First-principles data

Formula & Symmetry & Case & lab value & Functional & Remark & Result \\
\hline
Be2CaAs2 & P-3m1 & (11-20) surface, film thickness 7.7 Å & - & PBEsol+D3(BJ) & - & E_vac − E_VBM 4.12 eV \\
zinc-blende CdS & F-43m & (110) surface, 8.4 Å film & CdS (P63mc): electron affinity 4.5 eV (approximate value) & PBE & - & electron affinity (EA) 4.35 eV \\
ordered GaSe0.5S0.5 & P3m1 & free-standing 2D crystal, number of layers: 2 & - & r2SCAN+D3(BJ) & doubtful & E_vac − E_VBM 5.74 eV \\
cobalt & Fm-3m & (111) surface, film thickness 10.1 Å & Co (Fm-3m): mean surface energy 2.282 J/m² (high temperature, near melting point) & LDA & doubtful: it includes the strain energy of another functional's geometry & specific surface energy 2.68 J m⁻² \\
FeCo & P-6m2 & (11-20) surface, 4.8 Å film & - & PBEsol & doubtful & density of states within about 0.2 eV of the Fermi energy 2.716 states/eV per atom \\
ordered Ta0.5Nb0.5Al5 & P312 & - & - & PBE & doubtful & density of states within about 0.4 eV of the Fermi energy 0.489 states/eV per atom \\
GaAlN2 & R3m & Pb substituting for Ga, 1 in 7 & - & MACE-MPA-0 (machine-learned potential) & - & energy of substitution 3.68 eV \\
AgCoAs4 & P2_1/c & - & - & PET-OMat-S (machine-learned potential) & - & shear modulus (VRH average) 42.69 GPa; modulus of elasticity (Hill average) 111.2 GPa; Poisson's ratio ν_H in the Hill approximation 0.303; longitudinal sound velocity v_l (polycrystalline) 4.587 km/s; shear sound speed (polycrystalline) 2.439 km/s; θ_D from elastic constants 309.7 K \\
Zn2MgCd3S4Se2 & P3m1 & - & - & LDA & - & E_form -0.78 eV atom⁻¹ \\
cubic barium zirconate & Pm-3m & substitutional N on the O site, 4.17% N doping & - & PBEsol & doubtful & largest single-site spin moment (m_max) 0.432 μB \\
Al2VTiO6 & R-3 & substitutional Hf on the Ti site, 1 out of 4 & - & PBEsol & - & total magnetization of the cell 12 μB; largest single-site spin moment (m_max) 2.217 μB \\
NbTaCN & P3m1 & substitutional P on the C site (next to 6 Ta), 1 out of 8 & - & PW91 & doubtful: it includes the strain energy of another functional's geometry & energy of substitution 2.67 eV \\